Relaxed structures from a DFT study of these cases:
- the reaction Ga* + F* + H(Me2amd)(g) → Ga(Me2amd)* + HF(g) (Me2amd = N,N'-dimethylacetamidinate) at a top Ga atom (originally bonded to 3 N and 3 F) on GaN(0001), with three F for every four top Ga atoms
- a top Ga atom (originally bonded to 3 N and 3 F) carrying 1 Me2amd (the surface has 1 F fewer; Me2amd = N,N'-dimethylacetamidinate) on GaN(0001), with three F for every four top Ga atoms

They can include metastable forms and reference structures, such as a clean host or a free molecule. Learned potentials proposed many of the starting structures, and made any amorphous part.

A slab (C4F11Ga64H21N66), relaxed in r2SCAN+rVV10 with the first 76 atoms held:
166
Lattice="12.7081 0 0 -6.3541 11.0056 0 0 0 30" pbc="T T F"
H 1.577 0.924 6
H 4.777 0.924 6
H 7.931 0.924 6
H 11.131 0.924 6
H 0 3.655 6
H 6.354 3.655 6
H -1.6 6.427 6
H 1.6 6.427 6
H 4.754 6.427 6
H 7.954 6.427 6
H -3.177 9.158 6
H 3.177 9.158 6
N 1.592 0.915 7.02
N 4.763 0.915 7.02
N 7.946 0.915 7.02
N 11.117 0.915 7.02
N 0 3.672 7.02
N 3.177 3.668 6.953
N 6.354 3.672 7.02
N 9.531 3.668 6.953
N -1.585 6.418 7.02
N 1.586 6.418 7.02
N 4.769 6.418 7.02
N 7.94 6.418 7.02
N -3.177 9.175 7.02
N 0 9.171 6.953
N 3.177 9.175 7.02
N 6.354 9.171 6.953
Ga 0 1.834 7.64
Ga 6.354 1.834 7.64
Ga 3.177 1.913 7.603
Ga 9.531 1.913 7.603
Ga -1.657 4.546 7.603
Ga 1.657 4.546 7.603
Ga 4.697 4.546 7.603
Ga 8.011 4.546 7.603
Ga -3.177 7.337 7.64
Ga 3.177 7.337 7.64
Ga 0 7.416 7.603
Ga 6.354 7.416 7.603
Ga -4.834 10.049 7.603
Ga -1.52 10.049 7.603
Ga 1.52 10.049 7.603
Ga 4.834 10.049 7.603
N 0 1.834 9.559
N 3.177 1.834 9.559
N 6.354 1.834 9.559
N 9.531 1.834 9.559
N -1.589 4.586 9.559
N 1.589 4.586 9.559
N 4.766 4.586 9.559
N 7.943 4.586 9.559
N -3.177 7.337 9.559
N 0 7.337 9.559
N 3.177 7.337 9.559
N 6.354 7.337 9.559
N -4.766 10.088 9.559
N -1.589 10.088 9.559
N 1.589 10.088 9.559
N 4.766 10.088 9.559
Ga 1.589 0.917 10.197
Ga 4.766 0.917 10.197
Ga 7.943 0.917 10.197
Ga 11.12 0.917 10.197
Ga 0 3.668 10.197
Ga 3.177 3.668 10.197
Ga 6.354 3.668 10.197
Ga 9.531 3.668 10.197
Ga -1.589 6.42 10.197
Ga 1.588 6.42 10.197
Ga 4.765 6.42 10.197
Ga 7.943 6.42 10.197
Ga -3.177 9.171 10.197
Ga 0 9.171 10.197
Ga 3.177 9.171 10.197
Ga 6.354 9.171 10.197
N 1.562 0.918 12.143
N 4.778 0.911 12.1
N 11.116 0.943 12.138
N -0.001 3.685 12.136
N 3.168 3.669 12.112
N 6.341 3.657 12.148
N 9.48 3.659 12.139
N -1.596 6.432 12.139
N 1.623 6.408 12.136
N 4.786 6.435 12.128
N 0.027 9.146 12.13
N 3.184 9.175 12.136
N 6.366 9.185 12.148
N 7.934 0.891 12.154
N 7.967 6.422 12.178
N -3.196 9.169 12.165
Ga 3.183 1.829 12.7
Ga -1.628 4.577 12.727
Ga -1.566 10.079 12.707
Ga 6.349 1.815 12.784
Ga 9.512 1.828 12.804
Ga -0.014 1.864 12.803
Ga 1.604 4.581 12.803
Ga 4.742 4.598 12.752
Ga 7.907 4.587 12.836
Ga 0.028 7.306 12.766
Ga 3.204 7.347 12.798
Ga 6.37 7.353 12.807
Ga -4.779 10.106 12.839
Ga 1.601 10.062 12.828
Ga 4.769 10.107 12.773
Ga -3.157 7.345 12.859
N 3.209 1.802 14.585
N -1.695 4.559 14.623
N -1.51 10.087 14.602
N 6.325 1.785 14.739
N 4.684 4.611 14.667
N 0.067 7.264 14.698
N 3.229 7.36 14.724
N 6.385 7.376 14.741
N 4.775 10.145 14.685
N 9.485 1.816 14.753
N -0.022 1.92 14.765
N 1.627 4.556 14.766
N 7.826 4.574 14.834
N 1.603 10.021 14.816
N -3.1 7.377 14.887
N -4.775 10.149 14.864
Ga 4.703 0.877 15.31
Ga 1.619 1.068 15.349
Ga 6.173 3.614 15.305
Ga -0.05 3.798 15.331
Ga -0.024 9.09 15.306
Ga -3.079 9.304 15.345
Ga 7.919 0.879 15.385
Ga 11.109 0.953 15.368
Ga 3.192 3.547 15.388
Ga 9.463 3.653 15.374
Ga -1.483 6.337 15.355
Ga 1.667 6.397 15.382
Ga 4.79 6.421 15.357
Ga 3.266 9.169 15.416
Ga 6.297 9.199 15.415
Ga 7.935 6.443 15.45
F 4.75 2.923 16.618
F 1.888 2.456 16.693
F -0.445 5.248 16.673
F -2.779 10.947 16.654
F -0.875 8.691 16.869
F 7.647 0.873 17.135
F 11.313 1.028 17.129
F 9.63 3.774 17.118
F 5.066 6.117 17.078
F 2.003 6.412 17.116
F 8.081 6.633 17.197
N 3.621 9.205 17.301
N 5.975 9.258 17.301
H 1.563 8.837 17.504
H -4.662 9.049 17.51
C 4.794 9.34 17.922
C 2.402 9.148 18.125
C 7.193 9.376 18.105
H -5.334 10.405 18.431
H 2.153 10.124 18.543
H 2.486 8.389 18.901
H 7.178 8.71 18.966
C 4.799 9.572 19.401
H 3.864 9.999 19.741
H 5.601 10.252 19.676
H 4.959 8.625 19.925

A slab (C4F11Ga64H21N66), relaxed in r2SCAN+rVV10 with the first 76 atoms held:
166
Lattice="12.7081 0 0 -6.3541 11.0056 0 0 0 30" pbc="T T F"
H 1.577 0.924 6
H 4.777 0.924 6
H 7.931 0.924 6
H 11.131 0.924 6
H 0 3.655 6
H 6.354 3.655 6
H -1.6 6.427 6
H 1.6 6.427 6
H 4.754 6.427 6
H 7.954 6.427 6
H -3.177 9.158 6
H 3.177 9.158 6
N 1.592 0.915 7.02
N 4.763 0.915 7.02
N 7.946 0.915 7.02
N 11.117 0.915 7.02
N 0 3.672 7.02
N 3.177 3.668 6.953
N 6.354 3.672 7.02
N 9.531 3.668 6.953
N -1.585 6.418 7.02
N 1.586 6.418 7.02
N 4.769 6.418 7.02
N 7.94 6.418 7.02
N -3.177 9.175 7.02
N 0 9.171 6.953
N 3.177 9.175 7.02
N 6.354 9.171 6.953
Ga 0 1.834 7.64
Ga 6.354 1.834 7.64
Ga 3.177 1.913 7.603
Ga 9.531 1.913 7.603
Ga -1.657 4.546 7.603
Ga 1.657 4.546 7.603
Ga 4.697 4.546 7.603
Ga 8.011 4.546 7.603
Ga -3.177 7.337 7.64
Ga 3.177 7.337 7.64
Ga 0 7.416 7.603
Ga 6.354 7.416 7.603
Ga -4.834 10.049 7.603
Ga -1.52 10.049 7.603
Ga 1.52 10.049 7.603
Ga 4.834 10.049 7.603
N 0 1.834 9.559
N 3.177 1.834 9.559
N 6.354 1.834 9.559
N 9.531 1.834 9.559
N -1.589 4.586 9.559
N 1.589 4.586 9.559
N 4.766 4.586 9.559
N 7.943 4.586 9.559
N -3.177 7.337 9.559
N 0 7.337 9.559
N 3.177 7.337 9.559
N 6.354 7.337 9.559
N -4.766 10.088 9.559
N -1.589 10.088 9.559
N 1.589 10.088 9.559
N 4.766 10.088 9.559
Ga 1.589 0.917 10.197
Ga 4.766 0.917 10.197
Ga 7.943 0.917 10.197
Ga 11.12 0.917 10.197
Ga 0 3.668 10.197
Ga 3.177 3.668 10.197
Ga 6.354 3.668 10.197
Ga 9.531 3.668 10.197
Ga -1.589 6.42 10.197
Ga 1.588 6.42 10.197
Ga 4.765 6.42 10.197
Ga 7.943 6.42 10.197
Ga -3.177 9.171 10.197
Ga 0 9.171 10.197
Ga 3.177 9.171 10.197
Ga 6.354 9.171 10.197
N 1.602 0.92 12.15
N 7.937 0.922 12.132
N 11.103 0.904 12.123
N -0.011 3.656 12.105
N 3.184 3.664 12.116
N 6.366 3.659 12.141
N 9.53 3.664 12.144
N -1.59 6.411 12.146
N 1.6 6.43 12.118
N -0.016 9.181 12.123
N 3.171 9.162 12.137
N 4.774 0.928 12.155
N 4.758 6.437 12.159
N 7.959 6.427 12.158
N -3.187 9.165 12.169
N 6.363 9.178 12.159
Ga -0.019 1.822 12.735
Ga 1.582 4.581 12.699
Ga 4.771 4.574 12.741
Ga 0.009 7.348 12.743
Ga 6.371 1.829 12.833
Ga 9.522 1.827 12.799
Ga 3.193 1.851 12.799
Ga -1.584 4.565 12.777
Ga 7.949 4.586 12.807
Ga -3.159 7.334 12.843
Ga 6.371 7.344 12.796
Ga 3.154 7.353 12.813
Ga -4.766 10.1 12.837
Ga -1.596 10.096 12.808
Ga 1.577 10.092 12.765
Ga 4.755 10.081 12.797
N -0.054 1.819 14.644
N 1.562 4.566 14.579
N 9.517 1.82 14.737
N -1.551 4.533 14.735
N 4.76 4.571 14.672
N 7.953 4.581 14.745
N 0.05 7.354 14.657
N -1.596 10.107 14.746
N 1.563 10.077 14.672
N 4.736 10.072 14.725
N 6.394 1.826 14.794
N 3.202 1.899 14.774
N -3.104 7.31 14.829
N 3.133 7.345 14.826
N 6.36 7.329 14.764
N -4.774 10.149 14.83
Ga 4.744 6.391 15.172
Ga 1.564 1.051 15.282
Ga 0.076 3.627 15.323
Ga -1.446 6.36 15.282
Ga -0.006 9.168 15.33
Ga 4.781 0.927 15.405
Ga 7.975 0.852 15.421
Ga 11.102 0.902 15.352
Ga 9.539 3.65 15.365
Ga 6.355 3.678 15.368
Ga 3.12 3.77 15.362
Ga 1.541 6.301 15.381
Ga 7.971 6.398 15.44
Ga 3.131 9.224 15.41
Ga 6.328 9.188 15.418
Ga -3.158 9.186 15.453
F 1.333 2.746 16.609
F 0.078 5.669 16.618
F 2.981 5.214 16.657
F 11.382 0.992 17.092
F 9.74 3.759 17.113
F 5.999 3.955 17.077
F -0.003 8.853 17.076
F 4.684 1.025 17.16
F 7.897 6.413 17.184
F 6.075 9.046 17.151
F -3.21 9.247 17.197
N 8.177 0.504 17.296
N 2.886 9.41 17.291
H 7.719 2.539 17.546
H 4.037 7.673 17.494
C 2.24 10.401 17.911
C 7.709 1.624 18.132
C 3.335 8.263 18.083
H 2.502 7.616 18.377
H 6.687 1.47 18.48
H 8.388 1.802 18.964
H 3.893 8.574 18.965
C 1.992 10.265 19.382
H 1.783 9.23 19.636
H 1.147 10.869 19.693
H 2.875 10.583 19.944

A slab (C4F11Ga64H21N66), relaxed in r2SCAN+rVV10 with the first 76 atoms held:
166
Lattice="12.7081 0 0 -6.3541 11.0056 0 0 0 30" pbc="T T F"
H 1.577 0.924 6
H 4.777 0.924 6
H 7.931 0.924 6
H 11.131 0.924 6
H 0 3.655 6
H 6.354 3.655 6
H -1.6 6.427 6
H 1.6 6.427 6
H 4.754 6.427 6
H 7.954 6.427 6
H -3.177 9.158 6
H 3.177 9.158 6
N 1.592 0.915 7.02
N 4.763 0.915 7.02
N 7.946 0.915 7.02
N 11.117 0.915 7.02
N 0 3.672 7.02
N 3.177 3.668 6.953
N 6.354 3.672 7.02
N 9.531 3.668 6.953
N -1.585 6.418 7.02
N 1.586 6.418 7.02
N 4.769 6.418 7.02
N 7.94 6.418 7.02
N -3.177 9.175 7.02
N 0 9.171 6.953
N 3.177 9.175 7.02
N 6.354 9.171 6.953
Ga 0 1.834 7.64
Ga 6.354 1.834 7.64
Ga 3.177 1.913 7.603
Ga 9.531 1.913 7.603
Ga -1.657 4.546 7.603
Ga 1.657 4.546 7.603
Ga 4.697 4.546 7.603
Ga 8.011 4.546 7.603
Ga -3.177 7.337 7.64
Ga 3.177 7.337 7.64
Ga 0 7.416 7.603
Ga 6.354 7.416 7.603
Ga -4.834 10.049 7.603
Ga -1.52 10.049 7.603
Ga 1.52 10.049 7.603
Ga 4.834 10.049 7.603
N 0 1.834 9.559
N 3.177 1.834 9.559
N 6.354 1.834 9.559
N 9.531 1.834 9.559
N -1.589 4.586 9.559
N 1.589 4.586 9.559
N 4.766 4.586 9.559
N 7.943 4.586 9.559
N -3.177 7.337 9.559
N 0 7.337 9.559
N 3.177 7.337 9.559
N 6.354 7.337 9.559
N -4.766 10.088 9.559
N -1.589 10.088 9.559
N 1.589 10.088 9.559
N 4.766 10.088 9.559
Ga 1.589 0.917 10.197
Ga 4.766 0.917 10.197
Ga 7.943 0.917 10.197
Ga 11.12 0.917 10.197
Ga 0 3.668 10.197
Ga 3.177 3.668 10.197
Ga 6.354 3.668 10.197
Ga 9.531 3.668 10.197
Ga -1.589 6.42 10.197
Ga 1.588 6.42 10.197
Ga 4.765 6.42 10.197
Ga 7.943 6.42 10.197
Ga -3.177 9.171 10.197
Ga 0 9.171 10.197
Ga 3.177 9.171 10.197
Ga 6.354 9.171 10.197
N 1.562 0.919 12.142
N 4.779 0.91 12.101
N 11.116 0.943 12.138
N -0.001 3.685 12.136
N 3.168 3.669 12.112
N 6.341 3.657 12.148
N 9.48 3.659 12.139
N -1.595 6.433 12.14
N 1.622 6.408 12.136
N 4.786 6.435 12.128
N 0.028 9.146 12.131
N 3.184 9.175 12.136
N 6.366 9.184 12.148
N 7.934 0.892 12.154
N 7.968 6.422 12.178
N -3.196 9.169 12.165
Ga 3.183 1.829 12.701
Ga -1.628 4.577 12.726
Ga -1.565 10.078 12.709
Ga 6.349 1.815 12.785
Ga 9.512 1.828 12.804
Ga -0.015 1.864 12.803
Ga 1.604 4.58 12.802
Ga 4.741 4.598 12.752
Ga 7.906 4.587 12.837
Ga 0.029 7.307 12.769
Ga 3.204 7.347 12.798
Ga 6.37 7.353 12.807
Ga -4.779 10.107 12.836
Ga 1.602 10.062 12.827
Ga 4.769 10.107 12.772
Ga -3.157 7.345 12.859
N 3.209 1.802 14.585
N -1.694 4.558 14.622
N -1.509 10.085 14.605
N 6.324 1.785 14.74
N 4.684 4.612 14.667
N 0.067 7.265 14.702
N 3.229 7.36 14.724
N 6.385 7.377 14.741
N 4.775 10.146 14.684
N 9.485 1.817 14.752
N -0.023 1.92 14.764
N 1.626 4.555 14.763
N 7.825 4.574 14.835
N 1.606 10.023 14.814
N -3.1 7.377 14.888
N -4.777 10.15 14.86
Ga 4.703 0.875 15.311
Ga 1.618 1.068 15.348
Ga 6.172 3.615 15.306
Ga -0.049 3.797 15.331
Ga -0.018 9.093 15.31
Ga -3.084 9.306 15.34
Ga 7.92 0.88 15.385
Ga 11.108 0.953 15.367
Ga 3.192 3.547 15.389
Ga 9.463 3.653 15.374
Ga -1.483 6.334 15.352
Ga 1.668 6.394 15.383
Ga 4.79 6.421 15.358
Ga 3.267 9.169 15.415
Ga 6.297 9.199 15.414
Ga 7.933 6.443 15.452
F 4.745 2.924 16.618
F 1.885 2.455 16.693
F -0.443 5.248 16.672
F -2.783 10.943 16.653
F -0.826 8.716 16.892
F 7.654 0.876 17.136
F 11.31 1.029 17.128
F 9.632 3.779 17.118
F 5.084 6.111 17.075
F 2.023 6.384 17.114
F 8.083 6.639 17.198
N 3.626 9.2 17.3
N 5.979 9.263 17.3
H 1.573 8.806 17.509
H -4.658 9.053 17.508
C 4.799 9.342 17.92
C 2.408 9.137 18.125
C 7.198 9.385 18.103
H -5.328 10.416 18.421
H 2.146 10.115 18.531
H 2.504 8.391 18.911
H 7.183 8.724 18.968
C 4.799 9.579 19.399
H 3.872 10.033 19.727
H 5.616 10.235 19.681
H 4.926 8.629 19.927

A slab (C4F11Ga64H21N66), relaxed in r2SCAN+rVV10 with the first 76 atoms held:
166
Lattice="12.7081 0 0 -6.3541 11.0056 0 0 0 30" pbc="T T F"
H 1.577 0.924 6
H 4.777 0.924 6
H 7.931 0.924 6
H 11.131 0.924 6
H 0 3.655 6
H 6.354 3.655 6
H -1.6 6.427 6
H 1.6 6.427 6
H 4.754 6.427 6
H 7.954 6.427 6
H -3.177 9.158 6
H 3.177 9.158 6
N 1.592 0.915 7.02
N 4.763 0.915 7.02
N 7.946 0.915 7.02
N 11.117 0.915 7.02
N 0 3.672 7.02
N 3.177 3.668 6.953
N 6.354 3.672 7.02
N 9.531 3.668 6.953
N -1.585 6.418 7.02
N 1.586 6.418 7.02
N 4.769 6.418 7.02
N 7.94 6.418 7.02
N -3.177 9.175 7.02
N 0 9.171 6.953
N 3.177 9.175 7.02
N 6.354 9.171 6.953
Ga 0 1.834 7.64
Ga 6.354 1.834 7.64
Ga 3.177 1.913 7.603
Ga 9.531 1.913 7.603
Ga -1.657 4.546 7.603
Ga 1.657 4.546 7.603
Ga 4.697 4.546 7.603
Ga 8.011 4.546 7.603
Ga -3.177 7.337 7.64
Ga 3.177 7.337 7.64
Ga 0 7.416 7.603
Ga 6.354 7.416 7.603
Ga -4.834 10.049 7.603
Ga -1.52 10.049 7.603
Ga 1.52 10.049 7.603
Ga 4.834 10.049 7.603
N 0 1.834 9.559
N 3.177 1.834 9.559
N 6.354 1.834 9.559
N 9.531 1.834 9.559
N -1.589 4.586 9.559
N 1.589 4.586 9.559
N 4.766 4.586 9.559
N 7.943 4.586 9.559
N -3.177 7.337 9.559
N 0 7.337 9.559
N 3.177 7.337 9.559
N 6.354 7.337 9.559
N -4.766 10.088 9.559
N -1.589 10.088 9.559
N 1.589 10.088 9.559
N 4.766 10.088 9.559
Ga 1.589 0.917 10.197
Ga 4.766 0.917 10.197
Ga 7.943 0.917 10.197
Ga 11.12 0.917 10.197
Ga 0 3.668 10.197
Ga 3.177 3.668 10.197
Ga 6.354 3.668 10.197
Ga 9.531 3.668 10.197
Ga -1.589 6.42 10.197
Ga 1.588 6.42 10.197
Ga 4.765 6.42 10.197
Ga 7.943 6.42 10.197
Ga -3.177 9.171 10.197
Ga 0 9.171 10.197
Ga 3.177 9.171 10.197
Ga 6.354 9.171 10.197
N 7.945 0.917 12.132
N 11.114 0.909 12.129
N -0.003 3.666 12.11
N 3.191 3.657 12.105
N 6.382 3.651 12.13
N 9.542 3.663 12.145
N 1.594 6.433 12.124
N -0.017 9.177 12.126
N 3.173 9.161 12.139
N 1.594 0.925 12.153
N 4.781 0.924 12.151
N -1.604 6.416 12.152
N 4.749 6.433 12.151
N 7.936 6.426 12.155
N -3.194 9.18 12.161
N 6.359 9.167 12.168
Ga 1.6 4.579 12.7
Ga 4.784 4.57 12.716
Ga 0.002 7.347 12.742
Ga -0.017 1.839 12.759
Ga 3.196 1.845 12.789
Ga 6.378 1.825 12.828
Ga 9.528 1.824 12.801
Ga -1.577 4.565 12.783
Ga 7.958 4.585 12.802
Ga -3.193 7.35 12.808
Ga 3.157 7.349 12.821
Ga 6.343 7.332 12.828
Ga -4.779 10.106 12.84
Ga -1.596 10.096 12.807
Ga 1.58 10.088 12.767
Ga 4.757 10.084 12.802
N 4.803 4.537 14.617
N 1.628 4.571 14.579
N 9.527 1.82 14.738
N -0.047 1.874 14.676
N 7.98 4.581 14.737
N 0.004 7.341 14.679
N -1.598 10.101 14.745
N 1.558 10.068 14.675
N 4.737 10.082 14.731
N 6.408 1.816 14.79
N 3.215 1.88 14.754
N -1.535 4.559 14.759
N -3.175 7.347 14.78
N 3.116 7.345 14.827
N 6.302 7.3 14.807
N -4.795 10.162 14.835
Ga -1.558 6.405 15.173
Ga 1.564 1.072 15.293
Ga 3.18 3.748 15.33
Ga 6.38 3.67 15.34
Ga 1.521 6.318 15.346
Ga 4.678 6.315 15.27
Ga -0.013 9.17 15.343
Ga 7.986 0.847 15.421
Ga 4.79 0.923 15.395
Ga 11.118 0.917 15.363
Ga 9.555 3.649 15.375
Ga 0.126 3.697 15.391
Ga 7.932 6.395 15.438
Ga -3.182 9.208 15.442
Ga 3.134 9.223 15.41
Ga 6.311 9.177 15.429
F 1.425 2.741 16.616
F 3.328 5.246 16.62
F 0.358 5.49 16.657
F 6.074 4.037 17.045
F 11.405 0.965 17.103
F 4.685 1.053 17.148
F 9.772 3.685 17.123
F 0.025 8.844 17.085
F 8.049 6.407 17.18
F 6.114 9.051 17.17
F -3.167 9.238 17.188
N 8.169 0.499 17.297
N 2.896 9.416 17.292
H 7.674 2.526 17.55
H 4.102 7.721 17.519
C 2.23 10.394 17.91
C 7.682 1.61 18.135
C 3.343 8.266 18.081
H 2.519 7.583 18.317
H 6.663 1.438 18.484
H 8.359 1.798 18.966
H 3.84 8.574 18.999
C 1.948 10.235 19.372
H 1.71 9.198 19.593
H 1.108 10.849 19.678
H 2.823 10.52 19.963
